Within DD-RSH-CAM, Li on Zn's site in MgZnO2 in Pmc21 (an ordered alloy) is found to have a r_min(Li–O), charge state q = +1 of 1.86 Å, a displacement of Li from the lattice site in charge state +1 of 0.29 Å, a r_min(Li–O), charge state q = 0 of 1.90 Å, a displacement of Li from the lattice site in charge state 0 of 0.37 Å, a r_min(Li–O), charge state q = -1 of 1.99 Å and a displacement of Li from the lattice site in charge state -1 of 0.01 Å.